Simulation summary

Calculations on La$_4$NAsSb$_2$ [No. 10] with PET-OMAD-S (machine-learned potential) yield a mean atomic volume of 28 A^3/atom.